crystal & symmetry & method & G [GPa] & modulus of elasticity in tension [GPa] & negative ratio of transverse to axial strain & mass per unit volume [g/cm3] & modulus of hydrostatic compression [GPa] & universal anisotropy index A^U \\
\hline
hexagonal Ho$_{3}$(SeO$_{3}$)$_{4}$F & P6$_{3}$mc & r2SCAN & 34.2 & 86.0 & 0.26 & 5.47 & 58.6 & 0.02 \\